{"formula": "Zr2RhPd", "sg": "Amm2", "xc": "r2SCAN meta-GGA", "plasma frequency [eV]": 4.12, "rms band velocity at the Fermi level [×10⁵ m/s]": 3.95, "ρλ [×10⁻¹⁶ Ω m²]": 12.2, "plasma frequency along the direction where it is lowest [eV]": 3.63, "plasma frequency along the direction where it is highest [eV]": 4.41, "ρ0λ along the best axis [×10⁻¹⁶ Ω m²]": 11.1}
{"formula": "C30H24CoN4O8", "sg": "P-1", "xc": "r2SCAN+rVV10", "Pugh's ratio B/G": 2.26, "longitudinal acoustic velocity [km/s]": 4.37, "sound velocity vT (shear mode) [km/s]": 2.30, "mean acoustic wave velocity [km/s]": 2.57, "Debye temperature [K]": 363, "κph,min [W/mK]": 1.1}
{"formula": "Sc2IrIn", "sg": "P4/mmm", "xc": "r2SCAN meta-GGA", "unscreened free-carrier plasma energy ħω_p [eV]": 4.13, "lowest principal unscreened plasma frequency [eV]": 3.71, "lowest bulk plasmon energy [eV]": 12.82, "opaque-surface solar absorptance α_sol [%]": 46, "daylight transmittance of a 10 nm film [%]": 26, "spectral width of the hyperbolic regime [eV]": 0.00}
{"formula": "SmSI-type hafnium nitride chloride", "xc": "r2SCAN+rVV10", "atomisation energy per atom including spin-orbit effects [eV atom⁻¹]": 6.33}
{"formula": "(NH4)2VOF4", "sg": "Pna21", "xc": "HSE06 hybrid DFT", "calculated direct band gap [eV]": 4.10}
{"formula": "V12MoSn3", "sg": "Pmmm", "xc": "r2SCAN meta-GGA", "density of states at the Fermi level [per eV per atom]": 1.04}
{"formula": "Sc2MnGaC", "sg": "P4/mmm", "xc": "r2SCAN meta-GGA", "fractional change in magnetic moment per fractional change in volume": 0.77, "incompressibility K [GPa]": 109}
{"formula": "Na3AmF8", "sg": "I4/mmm", "xc": "r2SCAN meta-GGA", "absolute local spin moment on Am including SOC [μ_B]": 3.56, "total spin moment M_spin with spin–orbit coupling (SOC) [μB per formula unit]": 3.82}
{"formula": "KInBrCl", "sg": "P4mm", "xc": "r2SCAN+SOC", "electronic band gap at the r2SCAN+SOC level [eV]": 1.72}
{"formula": "Mg2Ni3Ga", "sg": "R-3m", "xc": "r2SCAN meta-GGA", "ρλ along the worst axis [×10⁻¹⁶ Ω m²]": 21.7}
{"formula": "C9H18N4O2", "sg": "P-1", "xc": "r2SCAN+rVV10", "effective electron mass at 7° to the [1−10] direction [m_e]": 2.6, "effective electron mass at 18° to the [110] direction [m_e]": 4.5, "electron m* at 8° relative to the c axis [m_e]": 17}
{"formula": "LaBiO2S", "sg": "P21/m", "xc": "r2SCAN meta-GGA", "me* (DOS) [m_e]": 3.3, "NC (300 K) [cm^-3]": 1.5e+20, "splitting between the lowest and second-lowest conduction bands [eV]": 0.24, "hole effective mass [m_e]": 1.2, "hole DOS mass mdh [m_e]": 2.3, "Nv at 300 K [cm^-3]": 8.6e+19}
{"formula": "C14H15N5S2", "sg": "P-1", "xc": "r2SCAN+rVV10", "hole effective mass at 23° from the normal to the ac plane [m_e]": 13, "hole effective mass along a direction 9° from [01−1] [m_e]": 39}
{"formula": "CuAg14Zn", "sg": "Amm2", "xc": "r2SCAN meta-GGA", "NN Cu–Ag separation [Å]": 2.78, "NN Ag–Zn separation [Å]": 2.79, "closest Ag–Ag contact distance [Å]": 2.84}
{"formula": "Mn3Ni2RhP3", "sg": "Amm2", "xc": "r2SCAN meta-GGA", "density of states at the Fermi level [per eV per atom]": 0.34}
{"formula": "Sr2Cu2CmRuO9", "sg": "P3m1", "xc": "r2SCAN meta-GGA", "volume [A^3/atom]": 11.6}
{"formula": "FrNa4Hg3F12", "sg": "Im-3", "xc": "r2SCAN meta-GGA", "total spin moment M_spin with spin–orbit coupling (SOC) [μB per formula unit]": 0.96}
{"formula": "CaWO4·2H2O", "sg": "C2/c", "xc": "r2SCAN+rVV10", "volume [A^3/atom]": 11.6}
{"formula": "TlMo3Se3", "sg": "P63/m", "xc": "r2SCAN meta-GGA", "interband contribution to ε2 at 0.5 eV": 0.01, "interband contribution to ε2 at 0.75 eV": 0.06, "interband contribution to ε2 at 1 eV": 0.79, "interband contribution to ε2 at 1.25 eV": 0.74, "interband contribution to ε2 at 1.5 eV": 3.1, "interband contribution to ε2 at 2 eV": 4.4}
{"formula": "Sc3Pd2CuAl3", "sg": "P-62m", "xc": "r2SCAN meta-GGA", "Al-site Vzz [×10²¹ V/m²]": 1.30, "η of the EFG at Al": 0.80, "modulus of the aluminum nuclear quadrupole coupling e²Qq/h [MHz]": 4.61, "max. NQR freq. (Al) [MHz]": 1.26}
{"formula": "V12PdGe3", "sg": "Pmmm", "xc": "r2SCAN meta-GGA", "fractional change in magnetic moment per fractional change in volume": 25.7, "incompressibility K [GPa]": 174}
{"formula": "Cs2Ga2P2S9", "sg": "Pmn21", "xc": "r2SCAN+rVV10", "number of electrons in occupied 3p states per S atom": 4.6, "DOS-weighted average of E − E_VBM over occupied S 3p states [eV]": -2.11}
{"formula": "Na3LiU2Se6", "sg": "C2/m", "xc": "r2SCAN+rVV10", "transport spin polarization Pt [%]": 100}
{"formula": "ZrRhPtIn", "sg": "F-43m", "xc": "r2SCAN meta-GGA", "ΔHf [eV atom⁻¹]": -0.84}
{"formula": "MgPd3P2", "sg": "C2/m", "xc": "r2SCAN meta-GGA", "average Bader charge of Mg [e]": 1.66, "average Bader charge of Pd [e]": -0.28, "average Bader charge of P [e]": -0.42}
{"formula": "CuTaPS5", "sg": "P-1", "xc": "r2SCAN+rVV10", "number of electrons in occupied 3d states per Cu atom": 9.6, "DOS-weighted average of E − E_VBM over occupied Cu 3d states [eV]": -3.20, "number of electrons in occupied 5d states per Ta atom": 3.8, "DOS-weighted average of E − E_VBM over occupied Ta 5d states [eV]": -3.64, "number of electrons in occupied 3p states per P atom": 2.8, "number of electrons in occupied 3p states per S atom": 4.5}
{"formula": "Sr2CaSnN", "sg": "P4/mmm", "xc": "r2SCAN+rVV10", "average Bader charge of Sr [e]": 1.33, "average Bader charge of Ca [e]": 1.37, "average Bader charge of Sn [e]": -2.05, "average Bader charge of N [e]": -1.98}
{"formula": "C16H30N4O2S2", "sg": "P-1", "xc": "r2SCAN+rVV10", "calculated direct band gap [eV]": 3.03}
{"formula": "K5AuBr4", "sg": "C2/m", "xc": "r2SCAN+rVV10", "average Bader charge of K [e]": 0.83, "average Bader charge of Au [e]": -0.80, "average Bader charge of Br [e]": -0.84}
{"formula": "TmNiSn", "sg": "Pnma", "xc": "r2SCAN meta-GGA", "elastic shear modulus [GPa]": 47.4, "tensile modulus [GPa]": 123, "Poisson's ratio σ": 0.30, "ρ_calc [g cm⁻³]": 9.85, "incompressibility K [GPa]": 102, "AU": 0.45}
{"formula": "Ca2Ge(PO4)2·2H2O", "sg": "P-1", "xc": "r2SCAN meta-GGA", "number of electrons in occupied 4s states per Ge atom": 1.9, "DOS-weighted average of E − E_VBM over occupied Ge 4s states [eV]": -4.91, "number of electrons in occupied 4p states per Ge atom": 1.0, "DOS-weighted average of E − E_VBM over occupied Ge 4p states [eV]": -5.13, "number of electrons in occupied 1s states per H atom": 0.4, "DOS-weighted average of E − E_VBM over occupied H 1s states [eV]": -8.26}
{"formula": "FeVCl6", "sg": "C2/c", "xc": "r2SCAN+U+rVV10 shifted to the HSE06 gap", "refractive index at 4° from [001] at a wavelength of 589 nm": 2.04, "principal refractive index at 589 nm (axis close to the bc-plane normal)": 2.18, "refractive index for 589 nm light polarised parallel to the b-axis": 2.19}